Calculated properties

| crystal | system | functional | remark | result |
|---|---|---|---|---|
| amorphous InGaO_x (In/Ga = 1/1) | O atom (bonded to 1 In and 2 Ga; 3.33 Å from the defect) at interstitial H (charge +1; as a hydroxyl; nearest metals In at 2.7 Å, In at 2.7 Å, In at 2.8 Å, Ga at 3.0 Å and Ga at 3.4 Å) | DFT (r2SCAN) | such values missed their lab check; a learned potential made the glass | C_Q(¹⁷O) 5.30 MHz; quadrupolar asymmetry parameter ηQ 0.70 |
| short-circuited Ir(110)/HfO₂(001)/Ir(110) capacitor with a polar Pca2_1 film | 8 cation planes thick, fcc Ir strained to fit the film, abrupt single-domain model, polarization counted from cubic fluorite, polarized from bottom to top, with one O moved from the film's outermost layer into the electrode at the top interface, one per 79 Å², neutral cell | PBEsol on r2SCAN+rVV10 geometries | the same calculation in r2SCAN+rVV10 missed its lab check; an electrode reconstructed; the defect may be spread over several sites | energy cost of moving the O atom from the film into the electrode 4.65 eV |
| pristine (0001) facet of β-phase Si₃N₄ | surface Si atom (bonded to 3 N, and to C of the adsorbate; 0.2 Å below the adsorbate-free surface's top heavy atom) beside intact adsorbed AlEt3, surface coverage 0.67 nm⁻² | r2SCAN ΔSCF on r2SCAN+rVV10 geometries | its lab check passed, but had no case like this; the surface is metastable, as it has a lower form; at best metastable, as a reacted form is lower | binding energy Eb of the silicon 2p3/2 level with respect to the vacuum level of the surface without adsorbates (calibrated to one measured line) 106.24 eV; Si 2p3/2 core-level shift with respect to the substrate line -0.57 eV; Si 2p3/2 BE shift from the substrate line (initial-state part only) -0.53 eV; relaxation contribution to the Si 2p3/2 chemical shift with respect to the substrate peak -0.04 eV |
| amorphous In-Ga-Zn oxide (In:Ga:Zn = 4:1:1) | In atom (bonded to 4 O; to 5 O without the defect; 2.48 Å from the defect) at an O vacancy holding two H (charge +2; as one H on metal and a hydroxyl; the missing O was bonded to 4 In; nearest metals In at 2.1 Å, In at 2.3 Å, In at 2.5 Å, In at 2.6 Å and Ga at 3.3 Å) | HSE06 on r2SCAN geometries | such values missed their lab check, which had only other elements; a learned potential made the glass | C_Q(¹¹⁵In) -291 MHz |